Simulation summary

| Compound | Space group | Case | Method | Remark | Result |
|---|---|---|---|---|---|
| Nb2W5 | R-3m | +1% biaxial strain in the (0001) plane, other dimensions held | DFT-HSE06 | doubtful: differences from other cells or methods may come from unequal k-meshes, smearings or other settings; without LO-TO splitting | highest Γ-point phonon frequency 243 cm-1 |
| IrSiSr | P4/nmm, tetragonal | - | MACE-MPA-0 (machine-learned potential) | doubtful: it relaxed to a cell whose proportions differ from the given one's by over 8% | K_0 39 GPa |